[HSE06] c-Si, zinc substitutional complexed with a zinc substitutional, charge -1, spin 1/2, about C2h symmetry, nucleus: Si with 3 Si at 2.33 to 2.36 Å and 1 Zn at 2.38 Å, with the most spin, mean of 4 alike (remark: probably depends on the cell's size; the isotropic part lacks core polarization): ²⁹Si principal hyperfine coupling constant (smallest in magnitude) = -23.1 MHz, ²⁹Si hyperfine parameter A_2 (principal values ordered by magnitude) = -23.6 MHz, largest-magnitude principal value of the ²⁹Si hyperfine tensor = -63.7 MHz
[HSE06] 4H-SiC [P63mc], Cr on Si's site, 4H polytype, charge +1, spin 1/2, on the hexagonal site of Si, about C1 symmetry, nucleus: Si with 4 C at 1.88 to 1.90 Å, 3.1 Å from the atom with the most spin, mean of 2 alike (remark: the isotropic part lacks core polarization): ²⁹Si principal hyperfine coupling constant (smallest in magnitude) = -25.6 MHz, ²⁹Si hyperfine parameter A_2 (principal values ordered by magnitude) = -26.2 MHz, largest-magnitude principal value of the ²⁹Si hyperfine tensor = -32.2 MHz
[HSE06] alpha-quartz SiO₂, lithium at an interstitial site, charge 0, spin 1/2, about C1 symmetry, nucleus: Si with 4 O at 1.65 to 1.76 Å, with the most spin (remark: this charge is never the stable one; its structure isn't quite that of the measured centre; the isotropic part lacks core polarization): ²⁹Si principal hyperfine coupling constant (smallest in magnitude) = -988 MHz, ²⁹Si hyperfine parameter A_2 (principal values ordered by magnitude) = -995 MHz, largest-magnitude principal value of the ²⁹Si hyperfine tensor = -1110 MHz